Computed values

An ultrathin sheet of BrClNi (bilayer, 180° twist, Cl on top of Br) was studied in PBE+D3(BJ), where its calculated band gap equals 0.43 eV.

SSeTa (P$\bar{6}$m2, No. 187) was studied in SCAN, where its calculated band gap equals 0.00 eV. In the lab, SSeTa (1T, P-3m1) shows a band gap of 0 eV (a metal, no gap).